First-principles data

| crystal | space group | system | theory | remark | ionization energy [eV] |
|---|---|---|---|---|---|
| silver cadmium indium selenide (AgCdInSe$_3$) | Cm, #8 | (010) slab | r²SCAN+rVV10 | - | 5.72 |
| MgZn4Se5 | P3m1 | (11-20) surface | r²SCAN+rVV10 | - | 6.04 |
| Gd$_3$SbO$_7$(011) slab | Cmcm, #63 | - | DFT (r2SCAN) | - | 6.04 |
| MgTe$_2$O$_5$(001) slab | Pbcn, #60 | - | DFT (r2SCAN) | - | 5.29 |
| Cs2PtTe2 | Immm | (011) surface | r²SCAN+rVV10 | - | 2.96 |
| YSb$_5$O$_{14}$(011) slab | Pnma, #62 | - | DFT (r2SCAN) | - | 6.66 |
| Ag2CdGeTe4 | I-42m | (001) surface | DFT (r2SCAN) | - | 5.09 |
| TmAgTe2 | P-3m1 | (10-11) surface | r²SCAN+rVV10 | 4f levels left out | 5.33 |
| sodium gallium sulfide (Na$_3$GaS$_3$) | P2$_1$/c, #14 | (10-2) slab | DFT (r2SCAN) | - | 4.76 |
| CaTaO2N | Pmc21 | (010) surface | DFT (r2SCAN) | - | 5.42 |
| CaMg(AsO4)F | C2/c | (100) surface | DFT (r2SCAN) | - | 7.30 |
| lithium cadmium iodide (Li$_2$CdI$_4$) | I-42m, #121 | (101) slab | r²SCAN+rVV10 | - | 6.75 |